formula, space group, system, method, computed E_g^dir [eV]
tetragonal BaSe4W, "I41/amd, #141", +2% equibiaxial strain in (001), DD-RSH-CAM, 2.404
Sr2AgAs, Fm-3m, on the lattice of Ba2AgAs, MS2, 0.191